DFT results

r2SCAN run on LaSc2Ag2 (P4/mbm) finished: density of states at the Fermi level = 0.65 per eV per atom
r2SCAN run on FeNiPdPt (I-4m2) finished: density of states at the Fermi level = 0.93 per eV per atom
r2SCAN run on Pt (P6_3/mmc) finished: density of states at the Fermi level = 1.73 per eV per atom
r2SCAN run on YCo3Ni2 (P6/mmm) finished: density of states at the Fermi level = 0.90 per eV per atom
r2SCAN run on CePtIn (P-62m) finished: density of states at the Fermi level = 1.35 per eV per atom
r2SCAN run on TbNiAl4 (Cmcm) finished: density of states at the Fermi level = 0.33 per eV per atom
r2SCAN run on ThCr2Si2-type BaRu2As2 finished: density of states at the Fermi level = 0.34 per eV per atom
r2SCAN run on NbFe2B4 (Immm) finished: density of states at the Fermi level = 0.32 per eV per atom
r2SCAN run on Ca3Ga8 (Immm) finished: density of states at the Fermi level = 0.32 per eV per atom
r2SCAN run on SrZn2GaSn (I4mm) finished: density of states at the Fermi level = 0.23 per eV per atom
r2SCAN run on Co2HfAl (Fm-3m) finished: density of states at the Fermi level = 0.23 per eV per atom
r2SCAN run on ZnPt2Se3 (P-3m1) finished: density of states at the Fermi level = 0.096 per eV per atom